Crystal; System; Method; Remark; Result
InGaZnO4 (R3m) with Al on 11.1% of the Zn sites (1.4×10²¹ cm⁻³); crystal with Ga and Zn in separate layers, periodic array of neutral dopants, at the undoped r2SCAN lattice, no spin-orbit coupling; HSE06 on r²SCAN geometries; this method missed its lab check; calculated change in the band gap on doping (between the host-like band edges) -0.055 eV
RhCl3/Rh(211) adsorption system; -; optB88-vdW//rev-vdW-DF2; "the same calculation in rev-vdW-DF2 missed its lab check; some starts fell apart, so it may be short-lived"; "adsorption energy (negative if bound) -6.12 eV; formation energy (against Rh(s), HCl(g) and H2(g)) -3.67 eV"
the gas-phase dissociation AgH⁺ → Ag + H⁺; -; ωB97M-V//ωB97X-D3(BJ); not checked against measurements; dissociation energy at 0 K 6.63 eV
amorphous InGaZnO4; "O atom (bonded to 2 In, 1 Ga and 1 Zn; 2.50 Å from the defect) at an O vacancy holding one H (charge -1; as H on metal; the missing O was bonded to 2 In, 1 Ga and 1 Zn; nearest metals In at 2.1 Å, Ga at 2.1 Å, Zn at 2.2 Å, In at 2.3 Å and Zn at 3.3 Å)"; HSE06 on r²SCAN geometries; "such values missed their lab check; a learned potential made the glass; it may ionize in a larger cell; metals trap two of the electrons, and in HSE06 such forms are almost never as stable as charge +1; the sign means little, as η is near 1"; quadrupole coupling C_Q of ¹⁷O -1.65 MHz
single Re atom on freestanding pristine monolayer 1H-WSe2; where it lands, in a periodic sheet of 81 atoms; HSE06+rVV10 on r²SCAN+rVV10 geometries; -; "highest filled level relative to the vacuum (on the atom's side) -4.84 eV; lowest empty level relative to the vacuum (on the atom's side) -3.73 eV"
Cl substituting for Si at the coincidence interface of Si-terminated CoSi2(111) with bcc Ta(110); one solute atom per 1.22 nm², matched at 5:8 surface cells, rotated by 24.7°, Ta strained by 0.5% and -1.5%; r²SCAN; "not checked against measurements; an idealized interface, with no sites tried inside the Ta; the conductor would break within itself first"; free-surface segregation energy from a substitutional site in bulk CoSi2 (negative if bound) (solute on the CoSi2 fracture surface) -3.64 eV
Ir(CF3C(O)CC(CF3)O)(CO)2(ads) → Ir(CO)2(ads) + CF3C(O)CC(CF3)O(ads) on Ir(211); -; r²SCAN+rVV10//rev-vdW-DF2; the same calculation in rev-vdW-DF2 missed its lab check; activation barrier from the adsorbed reactant 0.19 eV
HfF4⁻ formation through loss of neutral NH3 in DEA to gaseous HfF4(NH3); -; PBE0-D3(BJ)//ωB97X-D3(BJ); not checked against measurements; thermochemical threshold energy at 0 K 0.57 eV